Calculated properties

[r²SCAN] rhombohedral Ba3TeO6 (barium orthotellurate) [R-3]: 11 component of the elastic stiffness tensor in Voigt notation = 122 GPa, 12 component of the elastic stiffness tensor in Voigt notation = 63.6 GPa, 13 component of the elastic stiffness tensor in Voigt notation = 67.5 GPa, 33 component of the elastic stiffness tensor in Voigt notation = 107 GPa, 44 component of the elastic stiffness tensor in Voigt notation = 17.1 GPa, 14 component of the elastic stiffness tensor in Voigt notation = -0.8 GPa
[r²SCAN] ZrTa5Ru6 [P2/m]: Zr-4d N(E_F) per eV per Zr atom = 0.24, Ta-5d N(E_F) per eV per Ta atom = 0.72, Ru-4d N(E_F) per eV per Ru atom = 0.45
[r²SCAN] rhombohedral AlYS3 [R-3]: E_form = -1.73 eV per atom
[r²SCAN] tetragonal Rh2NiY3 [P4/mmm]: atomic volume = 19.7 Å^3/atom
[r²SCAN] orthorhombic Pd3Ni3Ti2 [Pmmm]: real relative permittivity (n² − k²) at 633 nm = 2.6, optical dielectric constant (imaginary part, 633 nm) = 47
[HSE06] tetragonal Ca2SrGeO [P4/mmm]: calculated minimum direct energy gap = 0.16 eV, calculated fundamental gap including spin–orbit effects = 0.08 eV, calculated minimum vertical band gap in the presence of SOC = 0.08 eV
[r²SCAN+rVV10] orthorhombic Sc4CaSb5 [Immm]: reflectivity at 450 nm = 42 %, reflectivity at 550 nm = 40 %, reflectivity at 633 nm = 40 %, reflectivity at 650 nm = 40 %
[r²SCAN+rVV10] triclinic C12H11HgI2N3O2 [P-1]: electron occupation of the 2p subshell per nitrogen atom = 3.4, barycentre of the filled part of the N 2p band referenced to the valence band edge E_v = -5.35 eV, electron occupation of the 1s subshell per hydrogen atom = 0.6, barycentre of the filled part of the H 1s band referenced to the valence band edge E_v = -6.19 eV, electron occupation of the 5p subshell per iodine atom = 5.5, barycentre of the filled part of the I 5p band referenced to the valence band edge E_v = -2.00 eV